Computed values

With LC-ωPBE-D3(BJ)/SMD//B3LYP-D4, we obtain for the H3O⁺-assisted cleavage of the Si–N bond of Si(NHSiH3)(OH)2-NHSiH3 (a Si3N4 model cluster) by HF in water (extra explicit H2O: 3, etchant: 1 mol/L, preassociated, mechanism: associative) (remark: this method missed its lab check; rough, as its top isn't a saddle; ωB97M-V's Si-N barriers are far below those from measured etch rates) a largest free energy barrier at 25 °C measured from the reactants or any preceding minimum of 41.3 kJ mol⁻¹ and a log10 of the per-bond transition state theory rate in s⁻¹ at 25 °C with 1 M preformed etchant complex of 5.6.
Calculations on an ordered monolayer of the thiol C18H38S (R-SH → RS* + ½ H2, R = octadecyl) on bare Rh(111) substrate (coverage 4.02 molecules nm⁻², 1 per surface cell) with r2SCAN+rVV10 on rev-vdW-DF2 geometries (remark: this kind of calculation missed its lab check; such changes were mostly too negative) yield a WF shift vs. uncoated substrate of -1.56 eV.
Calculations on the reaction [C4H9S]* + Hf(MeCp)2Me2 → Me* + [C4H9S]Hf(MeCp)2Me (Hf(MeCp)2Me2 = dimethylbis(methylcyclopentadienyl)hafnium) at a full inhibitor layer of butanethiol (bound by BuSH + OH* → C4H9S* + H2O; 3.3 per nm²) on amorphous HfO2 with 6.7 OH per nm² (1.19 nm² cell) with ωB97M-V//r2SCAN+rVV10 (remark: not checked against measurements; an unconfirmed saddle; one patch of a glass that a learned potential made) yield a transition-state energy referenced to the reactants at infinite separation of 0.28 eV and a ΔE‡ (from the adsorbed state) of 1.24 eV.
Calculations on an In atom (bonded to 6 O; 2.66 Å from the defect) at an O vacancy (charge 0; the missing O was bonded to 3 In and 1 Zn; nearest metals Zn at 1.5 Å, In at 2.0 Å, In at 2.4 Å, In at 2.7 Å and In at 3.4 Å) in a-InGaZnO (In:Ga:Zn = 3:1:2) with DFT-r2SCAN (remark: such values missed their lab check, which had only other elements; a learned potential made the glass; includes a lasting rearrangement of the glass) yield a QCC C_Q for In-115 of 107 MHz and an EFG asymmetry parameter η of 0.77.
Calculations on a single N-for-O substitution in an amorphous InGaZnO4 model obtained by cooling at 3 K ps⁻¹ (O site coordinated by one Ga (1.88 Å), two Zn (2.02, 2.10 Å) and one In (2.29 Å) in the pristine host) with HSE06 (relaxed in HSE06) (remark: a learned potential made the glass; not checked against measurements, and a related check on crystals missed; the RPA puts such levels lower in energy; one site in one model; includes a lasting rearrangement of the glass) yield a (-1/+1) charge transition level below the CBM of 0.55 eV.
Calculations on the gas-phase reaction F2 → 2 F with RPBE//PBE0-D3(BJ) (remark: not checked against measurements) yield a ΔH_rxn at 298 K of 180.6 kJ mol⁻¹.
Calculations on the reaction OH* + HCOOH → O2CH* + H2O on methylated amorphous SiO2 with 2.8 × 10¹⁴ Si-CH3/cm² and 1.4 × 10¹⁴ OH/cm² (SiOCH model) (1.45 nm² of surface per supercell) with r2SCAN+rVV10 (remark: one patch of a glass that a learned potential made; the saddle covers only part of the step; the slab may have a lower form) yield a transition-state Bader charge of the reacting Si atom of 3.36 e and a transition-state Bader charge of the reacting H atom of 0.65 e.
Calculations on the calcium–zirconium neutral-atom pair in isolation (lowest state found, head-on (180° c.m. scattering), c.m. energies) with scalar-relativistic CCSD(T) (remark: not checked against measurements; less sure, as one determinant describes the pair poorly) yield a classical turning point at 1 eV of 2.428 Å.
With transition-state theory on r2SCAN+rVV10, we obtain for tetrakis(ethylmethylamido)hafnium adsorbed on clean platinum (111) surface (1.07 nm² of surface per supercell) (remark: crowded by its periodic images; its electronic state is in doubt) an Arrhenius E_a for molecular desorption at 250 °C of 4.14 eV, a log10 of the pre-exponential factor for molecular desorption in s⁻¹ at 250 °C of 23.8, a log10 k_des (k_des in s⁻¹) for desorption of the intact molecule at 150 °C of -25.6, a log10 k_des (k_des in s⁻¹) for desorption of the intact molecule at 250 °C of -16.1, a log10 k_des (k_des in s⁻¹) for desorption of the intact molecule at 350 °C of -9.8 and a log10 k_des (k_des in s⁻¹) for desorption of the intact molecule at 450 °C of -5.2.
Calculations on antipolar orthorhombic (Pbca) ZrO2 with Ca on 3.12% of the cation sites and compensating vacancies on 1.56% of the O sites (clamped to the polar phase's (111) plane at 0% biaxial strain, in its own lowest orientation, one quasi-random Zr31CaO63 cell) with HSE06 on r2SCAN+rVV10 geometries (remark: not checked against measurements) yield a total energy difference with respect to the Pca2_1 ferroelectric film of -5.1 meV per formula unit.
Calculations on the third transition state in the aqueous cleavage of the Ge-Si bond of Ge(SiH3)F2-SiH3 (a cluster model of SiGe) by F⁻ (3 further explicit waters, etchant at 1 mol/L, associative path; at this point: Ge-Si breaks) with B3LYP-D4/C-PCM yield a Ge–Si distance to the leaving group of 3.444 Å and an imaginary frequency (absolute value) of 67 1/cm.
With r2SCAN ΔSCF on r2SCAN+rVV10 geometries, we obtain for an O atom (bonded to 3 Mo of the surface) of reacted N2O (split into N2 (on Mo) and O (on Mo)) on adsorbate-free Mo(110) (adsorbed at an areal density of 0.89/nm²) (remark: other products may be lower) an O 1s core-level binding energy relative to E_F (calibrated against one experimental peak) of 530.21 eV.
With PW6B95-D3(BJ)//ωB97X-D3(BJ), we obtain for the gas-phase reaction between SiH(CH3)3 and atomic O yielding Si(CH3)3 and OH by abstraction a heat of reaction ΔH at 298 K of -37.1 kJ mol⁻¹.
With harmonic transition-state theory on optB88-vdW//rev-vdW-DF2, we obtain for CH3NH(ads) → CH2NH(ads) + H(ads) on Ti5Si3(0001) with mixed Si/Ti termination (remark: the same calculation in rev-vdW-DF2 missed its lab check on barriers; the program warned about an electronic state) a log10 of the forward rate coefficient in s⁻¹ at 200 °C of 4.8, a log10 of the forward rate coefficient in s⁻¹ at 300 °C of 6.1, a log10 of the forward rate coefficient in s⁻¹ at 400 °C of 7.1 and a log10 of the reverse rate coefficient in s⁻¹ per surface site at 300 °C, for unit coverages of the reacting species of -2.1.
With transition-state theory with Eckart tunneling on r2SCAN-D4//ωB97X-D3(BJ), we obtain for the gas-phase abstraction NiCl2 + H → NiCl + HCl (remark: not checked against measurements; in ωB97M-V at 300 °C it's limited by collisions, so only an upper bound; overstated, as the saddle lies below the reactants) a log10(k_∞/cm³ molecule⁻¹ s⁻¹) at 100 °C of -8.7, a log10(k_∞/cm³ molecule⁻¹ s⁻¹) at 200 °C of -8.6, a log10(k_∞/cm³ molecule⁻¹ s⁻¹) at 300 °C of -8.6 and a log10(k_∞/cm³ molecule⁻¹ s⁻¹) at 400 °C of -8.5.
Calculations on the aqueous cleavage of the Si-O bond of SiF3-OSiH3 (a cluster model of SiO2) by F⁻ with NH4⁺ (3 further explicit waters, etchant at 1 mol/L, its parts already together, associative path) with LC-ωPBE-D3(BJ)/SMD//B3LYP-D4 (remark: this method missed its lab check; no saddle was found, so a constrained structure stands in for it; in ωB97M-V/SMD it lies below a neighboring minimum, so is no barrier from that side) yield a G_rel of the 1st TS (forming Si–F bond, 25 °C, zero at separated reactants) of 25.8 kJ mol⁻¹.